[r²SCAN ΔSCF] amorphous 5:1:3 indium-gallium-zinc oxide, nearest metal to an H on metal at an O vacancy holding one H (charge +1) (remark: not checked against measurements; a learned potential made the glass; some sites aren't minima in HSE06; some sites include a lasting rearrangement of the glass): site-to-site variation (1σ) in the In 3d core-level shift across the 7 sites where the atom in question is In = 0.27 eV
[LAK ΔSCF on r²SCAN geometries] amorphous 4:1:1 indium-gallium-zinc oxide, nearest metal to an H on metal at an O vacancy holding two H (charge +2) (remark: not checked against measurements; a learned potential made the glass; some sites aren't minima in HSE06; some sites include a lasting rearrangement of the glass): site-to-site variation (1σ) in the In 3d core-level shift across the 6 sites where the atom in question is In = 0.19 eV